Calculated properties

| crystal | case | theory | remark | result |
|---|---|---|---|---|
| 4H-SiC (space group P6₃mc) in which Bi replaces 2.08% of the C atoms (1.0×10²¹ cm⁻³) | periodic array of neutral dopants, site beside 4 Si (hexagonal), at the undoped r2SCAN lattice, site symmetry 3m, no spin-orbit coupling | DFT (r2SCAN) | the same calculation in HSE06 missed its lab check; another form is close in energy, and other methods may prefer it | free-carrier optical mass for light polarised along c (rigid-band host, equal electron concentration) 0.613 mₑ; basal-plane (⊥ c) electron conductivity mass of the pristine host under equivalent rigid-band n-type doping 0.374 mₑ |
| thermal ALD of WSi₂ on Si-terminated tetragonal WSi₂(112) using WBr₅ and then SiH₂Cl₂ | doses: 10 Pa for 2 s then 100 Pa for 10 s, with 5 s purges | a mean-field microkinetic model on optB88-vdW//rev-vdW-DF2 (worse than guessing on published processes) | this model missed its lab check; growth from the precursor alone may be false; some by-products' volatility is assumed; saturation is unsure, as dense layers rebuild the surface; no growth of WSi2; that may be false, as this functional puts deposition too far uphill | net GPC (Si, 100 °C) 0.00 atoms/nm²; net GPC (W, 100 °C) 0.00 atoms/nm² |
| amorphous InGaZnO4 (cooled at 270 K/ps) | Ga atom (bonded to 4 O; 3.48 Å from the defect) at interstitial H (charge -1; as H on metal; nearest metals Ga at 1.5 Å, Zn at 2.5 Å, In at 2.6 Å, Zn at 2.9 Å and In at 3.3 Å) | LAK on r2SCAN geometries | such values missed their lab check; a learned potential made the glass; usually not the lowest form at this charge | ⁷¹Ga C_Q -15.6 MHz |
| Si | tantalum interstitial (Taᵢ), charge -1 | DFT (r2SCAN) | such values missed their lab check; one k-point can split like atoms by about 0.3 eV; the frozen core may make Si's shifts 10 to 20% too large | initial-state Si 2p core-level shift ΔE_B with respect to the perfect crystal for the atom at 2.4 Å from the defect centre 0.10 eV; initial-state Si 2p BE shift vs. the perfect crystal (avg. of 3 atoms, 2.5 Å from defect center) 0.10 eV; initial-state Si 2p BE shift vs. the perfect crystal (avg. of 6 atoms, 2.8 Å from defect center) -0.21 eV; initial-state Si 2p BE shift vs. the perfect crystal (avg. of 9 atoms, 4.5 Å from defect center) -0.23 eV; initial-state Si 2p BE shift vs. the perfect crystal (avg. of 3 atoms, 4.7 Å from defect center) -0.25 eV |
| H/Ru(0001) (1 ML, fcc hollow) | Zr atom (in C11H24N3Zr, which has no bond to the surface; bonded to 3 N and 5 C) of reacted ZrCp(NMe2)3 (turned into C11H24N3Zr (with H from the slab, with no bond to the surface)), coverage 0.99 per nm² | r2SCAN ΔSCF on r2SCAN+rVV10 geometries | its lab check passed, but had no case like this; its calibration, in a metal, may not carry over; other products may be lower; a charge-transfer final state, so the main line may lie higher; less sure for a transition metal in a compound | Zr 3d5/2 binding energy (referenced to the Fermi level, calibrated to one measured line) 181.26 eV |
| indium gallium oxide (amorphous, 3 In per 1 Ga) | Ga atom (neighbours O at 1.82, 1.82 and 1.84 Å; H at 1.61 Å; nearest metal Ga at 2.85 Å; 1.61 Å from the defect) at an O vacancy holding one H (charge +1; as H on metal; the missing O was bonded to 1 In and 2 Ga; nearest metals Ga at 1.8 Å, Ga at 2.2 Å, In at 2.3 Å, In at 3.2 Å and Ga at 3.2 Å) | HSE06 ΔSCF on r2SCAN geometries | not checked against measurements; a learned potential made the glass; without the cell's charged background, about 0.2 eV higher per unit of positive charge | Ga 2p BE shift vs. mean Ga BE of the defect-free film 0.48 eV |
| HCOOH precursor or reactant on a dried a-SiO₂ film surface with strained, exposed Si and 1.4 free OH/nm² | coverage 0.69 per nm², intact | rev-vdW-DF2//r2SCAN+rVV10 | the same calculation in r2SCAN+rVV10 missed its lab check; one small patch, and a learned potential made the glass; the surface is metastable, as it has a lower form; at best metastable, as a reacted form is lower in r2SCAN+rVV10 | E_slab+ads − E_slab − E_ads,free -0.87 eV |
| dissociative (e,2e) reaction of gas-phase ReF₅ leading to neutral ReF₄ and the F⁺ ion | - | CCSD(T)//ωB97X-D3(BJ) | not checked against measurements | thermochemical threshold at 0 K 21.30 eV |
| amorphous phase of In-Ga-Zn-O with 5:1:6 cation stoichiometry | Zn atom (bonded to 4 O; 2.80 Å from the defect) at an O vacancy (charge +2; the missing O was bonded to 1 In, 1 Ga and 2 Zn; nearest metals In at 2.2 Å, Zn at 2.6 Å, Zn at 2.8 Å, Ga at 2.9 Å and Zn at 3.0 Å) | LAK on r2SCAN geometries | such values missed their lab check; a learned potential made the glass; the structure isn't a minimum in HSE06 | ⁶⁷Zn C_Q 30.4 MHz |
| CH₃ adsorbed on CoSi₂(110) exposing both Co and Si atoms | - | rev-vdW-DF2 | this method missed its lab check on binding energies | harmonic free energy of adsorption at 10 Pa and 200 °C -1.03 eV; harmonic free energy of adsorption at 10 Pa and 300 °C -0.79 eV; harmonic free energy of adsorption at 10 Pa and 400 °C -0.56 eV |
| N-doped Ge (Fd-3m, 3.4×10²⁰ cm⁻³, 0.781 at.% substitutional N) | periodic array of neutral dopants, at the undoped r2SCAN lattice, no spin-orbit coupling, conduction band edge taken at L | DFT (r2SCAN) | not checked against measurements | doping-induced valence band edge shift (aligned at the host cores) -0.035 eV; unfolded weight at the valence band edge E_v 95 %; N contribution to the valence band maximum 0.9 %; doping-induced conduction band edge shift (aligned at the host cores) -0.007 eV; fraction of spectral weight preserved at the conduction band edge 89 %; projection of the CBM state onto N 0.5 % |
| polar orthorhombic (Pca21) HfO2 with Ce on 9.38% of the cation sites | stress-free, one quasi-random Hf29Ce3O64 cell, single domain, axis 1 the long one and 3 along the polarization as counted from fluorite | DFT (LDA) | not checked against measurements | e33 -1.60 C m⁻²; e31 -1.15 C m⁻²; e32 -1.27 C m⁻²; e15 -0.09 C m⁻²; e24 0.73 C m⁻² |